First-principles data

hexagonal gallium nitride, (P<sub>N</sub>–Mn<sub>Ga</sub>) defect complex, charge +2, spin 1, about C3v symmetry, nucleus: Ga with 4 N at 1.92 to 2.04 Å, 3.25 Å from the atom with the most spin, mean of 6 alike
functional: hybrid DFT (HSE06)
remark: the isotropic part lacks core polarization
⁶⁹Ga isotropic hyperfine coupling: 27.4 MHz
⁶⁹Ga anisotropic hyperfine parameter b (A∥ = a + 2b): 1.07 MHz

zincblende gallium arsenide, Ti<sub>i</sub>, charge +1, spin 3/2, about Td symmetry, nucleus: Ga with 4 As at 2.45 to 2.46 Å, 4.71 Å from the atom with the most spin, mean of 12 alike
functional: PBEsol on HSE06 geometries
remark: the isotropic part lacks core polarization
⁶⁹Ga isotropic hyperfine coupling: 13.1 MHz
⁶⁹Ga anisotropic hyperfine parameter b (A∥ = a + 2b): 0.30 MHz

InGaZnO4 [P2/m], N on O's site next to N on O's site, Ga and Zn ordered in rows, charge -1, spin 1/2, on the O site with 2 Ga and 2 Zn at a mean 2.03 Å and the O site with 2 Ga and 2 Zn at a mean 2.03 Å, about C1 symmetry, nucleus: Ga with 4 O at 1.87 to 2.19 Å and 1 N at 1.91 Å, 1.91 Å from the atom with the most spin
functional: hybrid DFT (HSE06)
remark: the isotropic part lacks core polarization
⁶⁹Ga isotropic hyperfine coupling: -129 MHz
⁶⁹Ga anisotropic hyperfine parameter b (A∥ = a + 2b): 1.70 MHz

beta-gallium oxide, (Li<sub>i</sub>–Zn<sub>Ga</sub>) defect complex, charge +1, spin 1/2, on the Ga site with 4 O at a mean 1.84 Å, about C1 symmetry, nucleus: Ga with 6 O at 1.92 to 2.08 Å, 2.01 Å from the atom with the most spin
functional: PBEsol on HSE06 geometries
remark: the isotropic part lacks core polarization
⁶⁹Ga isotropic hyperfine coupling: -42.1 MHz
⁶⁹Ga anisotropic hyperfine parameter b (A∥ = a + 2b): -0.16 MHz